{"compound": "transition state of the gas-phase protolysis Rh(hfac)(CO)2 + N2H4 → Rh(NH2NH)(CO)2 + Hhfac", "system": "singlet path, step 1 of 2; Hhfac: hexafluoroacetylacetone (enol), hfac: hexafluoroacetylacetonate", "method": "ωB97X-D3(BJ)", "magnitude of the imaginary frequency [cm-1]": 67, "total Hirshfeld charge on the first reactant's atoms [e]": -0.33}